First-principles data

vdW-DF2 predicts that Nb2BaO6 (Pmma) (remark: doubtful: it includes the strain energy of another functional's geometry) has an E_f of -3.21 eV per atom.

DFT (PBEsol) predicts that In4GeSb2Se (I-42m) has an E_f of -0.12 eV per atom.

PET-OMat-S (machine-learned potential) predicts that AlIn2YN4 (C2/m) has an E_f of -0.50 eV per atom.

DFT (PBEsol) gives Cu3Bi (I4/mmm) an E_f of 0.25 eV per atom.

DFT (PBEsol) predicts that ordered In0.875Al0.125Sb (Pmm2) has an E_f of 0.01 eV per atom.

DFT (PBEsol) gives GaZr (Cmcm) an E_f of -0.69 eV per atom.

r2SCAN+rVV10 predicts that HfTi2SnS8 (P3m1) has an E_f of -1.39 eV per atom.

N12 gives C6FI2N3O6 (C2) (remark: doubtful: it includes the strain energy of another functional's geometry) an E_f of -0.05 eV per atom.

DFT (PBEsol) predicts that Ni3MnS4 (P-43m) has an E_f of -0.58 eV per atom.

MS-PBEl gives MoHgO4 (P2/c) (remark: doubtful: it includes the strain energy of another functional's geometry) an E_f of -1.27 eV per atom.

DFT-LDA predicts that Y5S6 (C2/m) (remark: doubtful: it includes the strain energy of another functional's geometry) has an E_f of -2.29 eV per atom.

r2SCAN+rVV10 predicts that Co4Ti6Si3Ge3 (Amm2) (remark: doubtful: it includes the strain energy of another functional's geometry) has an E_f of -0.65 eV per atom.